First-principles data

formula  symmetry  method  static dielectric constant κ
monoclinic CaN<sub>2</sub>H<sub>4</sub>  P2<sub>1</sub>/c  DFT-r2SCAN  8.1